We ran HSE06 on an O vacancy near the interface of HfO2/SiO2 on Si(001) (model 2) (2.0 Å into the amorphous HfO2 from interface 3, the second interface of SiO2 with HfO2, at a site bonded to 3 Hf) (remark: one site in one model; shallow levels aren't counted; the defect moves or rebonds away from this site; a lower structure may be missing) and found that its stable charge state throughout the Si band gap is 2 e.